Computed values

Within r2SCAN, LaSi5 (No. 12) is found to have a lightness in the CIE L*a*b* color space of 75, a CIE 1976 a* coordinate of -1, a b* coordinate in CIELAB colour space of 0.00 and a CIELAB chroma C* of 1.
Within r2SCAN, Al4Pd2ScY (No. 38) is found to have a lightness in the CIE L*a*b* color space of 79, a CIE 1976 a* coordinate of -1, a b* coordinate in CIELAB colour space of 4 and a CIELAB chroma C* of 5.
Ba2PtZn (Amm2) was studied in r2SCAN, where its lightness in the CIE L*a*b* color space equals 74, its CIE 1976 a* coordinate equals 9, its b* coordinate in CIELAB colour space equals 8 and its CIELAB chroma C* equals 12.
Within r2SCAN, AlRu4Si3 (No. 139) is found to have a lightness in the CIE L*a*b* color space of 67, a CIE 1976 a* coordinate of -2, a b* coordinate in CIELAB colour space of -5 and a CIELAB chroma C* of 5.